Simulation summary

According to DFT (PBEsol), ScNiP (space group F-43m) has an isotropic Poisson ratio (VRH) of 0.270, a polycrystalline longitudinal sound velocity of 6.977 km/s, a polycrystalline shear wave velocity of 3.916 km/s and a Debye temperature (elastic) of 529.2 K.

According to PET-OMat-S (machine-learned potential), Ta5NbC2N4 (space group Cm) (-1.5% uniaxial strain along [001]) has an E$_{strain}$ of 3.245 meV atom⁻¹ and a uniaxial stress σ (positive in tension) of -5.874 GPa.

At the DFT (PBE) level, K1 Re2 S6 (space group Fd$\bar{3}$m, No. 227) (P = 8 GPa) shows a near-Fermi-level density of states (DOS, window half-width ≈ 0.4 eV) of 0.796 states/eV per atom.

At the PBE+D3(BJ) level, Ag2 Br1 F1 (space group Amm2, No. 38) (P = 8 GPa) shows a volume per atom of 16.7 Å³/atom.

At the DFT-LDA level, Al1 Ga1 In2 Sb4 (space group Pmm2, No. 25) (remark: without LO-TO splitting) shows a highest Γ-point phonon frequency of 305 cm^-1.

At the DFT (r2SCAN) level, V3W4N7 (space group P3m1) (-1.6% uniaxial strain along [0001]) shows a near-Fermi-level density of states (DOS, window half-width ≈ 0.4 eV) of 0.419 states/eV per atom, an E$_{strain}$ of 5.688 meV atom⁻¹ and a uniaxial stress σ (positive in tension) of -11.84 GPa.

At the HSE06@PBE level, Cl3 Si1 (space group C2/m, No. 12) ([010], [100] shear strain component = +2.25%) shows a calculated smallest direct gap of 6.204 eV.

At the DFT (r2SCAN) level, δ′-niobium nitride shows a near-Fermi-level density of states (DOS, window half-width ≈ 0.2 eV) of 0.178 states/eV per atom, a Fermi velocity averaged over the Fermi surface of 4.534 10⁵ m/s and an E − E$_{rocksalt}$ of -200.9 meV atom⁻¹.

In experiments on Fe0.5Pd0.5 (alloy, disordered fcc, Fm-3m), the ordered moment is 3 μB (for Fe, approximate, neutron diffraction). According to DFT (PBEsol), PdFe (space group P4/mmm) has a near-Fermi-level density of states (DOS, window half-width ≈ 0.2 eV) of 0.905 states/eV per atom, an electron spin polarization in an energy window around E$_{F}$ of -24.36 % and a maximum site-projected spin moment of 2.794 μB.

At the DFT (PBE) level, CoCu3Al8 (space group C2) shows a calculated band gap of 0.00 eV.

At the DFT (r2SCAN) level, Al2 Ga1 In3 N6 (space group Cm, No. 8) (biaxially strained by +2.4% in the (001) plane, cell otherwise fixed) shows a calculated band gap of 1.15 eV.

According to DFT (PBE), Ag1 Cu3 Ni2 Sn2 (space group Amm2, No. 38) (+1.5% equibiaxial strain in (010)) has a near-Fermi-level density of states (DOS, window half-width ≈ 0.2 eV) of 0.466 states/eV per atom, an E$_{strain}$ of 3.128 meV atom⁻¹ and a direction-averaged in-plane stress σ$_{ip}$ (positive for tension) of 2.342 GPa.

At the HSEsol level, an isolated sheet of Pt1 S2 Se2 Sn1 (in-plane ε$_{xx}$ = ε$_{yy}$ = -1.2%) shows a calculated band gap of 1.59 eV.

According to HSE06@PBE, MgSeO$_{4}$ (magnesium selenate) (space group Cmcm, No. 63) has a calculated smallest direct gap of 4.965 eV.

According to hybrid DFT (HSE06), Al2 As3 Ga1 In1 Sb1 (space group P2$_{1}$, No. 4) has a calculated band gap of 1.42 eV.

In experiments on unstrained HfO2 (monoclinic, P21/c), the band gap is 5.7 eV. At the GLLB-SC level, rutile hafnium oxide (space group P4$_{2}$/mnm, No. 136) (+1% uniaxial deformation along [110]) shows a calculated band gap of 6.89 eV.

Measurements on Si0.5Ge0.5 (alloy, amorphous) find an optical gap of 1.43 eV (film, hydrogenated a-Si,Ge:H, about 50 at.% Ge, magnetron sputtered, Tauc plot). According to GFN1-xTB (tight binding), Ge1 Si1 (space group P3m1, No. 156) has a calculated band gap of 0.39 eV.

According to PBE+D3(BJ), Mo1 S8 W3 (space group P$\bar{6}$m2, No. 187) (P = 3 GPa) has a hole conductivity effective mass (directional harmonic mean) of 0.579 m₀.

According to DFT-LDA, Ag1 Au1 In2 (space group Cmmm, No. 65) (remark: doubtful) has a near-Fermi-level density of states (DOS, window half-width ≈ 0.2 eV) of 0.264 states/eV per atom and a Fermi velocity averaged over the Fermi surface of 11.14 10⁵ m/s.

At the HSE06@PBE level, Ge3Si3N8 (space group Pm) (-1.5% uniaxial strain along [010]) shows a calculated band gap of 4.93 eV.

At the DFT-LDA level, Sn3Si7 (space group R3m) (remark: doubtful: it includes the strain energy of another functional's geometry) shows a formation enthalpy of 0.15 eV per atom.

At the PW91 level, Nb2 Si5 Ta2 W1 (space group R$\bar{3}$m, No. 166) (remark: doubtful: it includes the strain energy of another functional's geometry) shows a formation enthalpy of 0.02 eV per atom.

According to DFT (PBEsol), Co1 F4 Li1 (space group P2$_{1}$/c, No. 14) (spins antiparallel between neighbouring (001) planes) (remark: doubtful: it includes the strain energy of another functional's geometry) has a total energy with respect to the ferromagnetically initialised solution of -108.2 meV per Co atom.

According to DFT (PBE), Cd2 Mn1 O4 (space group Fmmm, No. 69) (lattice parameters set to Pb$_{2}$MnO$_{4}$ values) (remark: doubtful) has a near-Fermi-level density of states (DOS, window half-width ≈ 0.4 eV) of 0.082 states/eV per atom.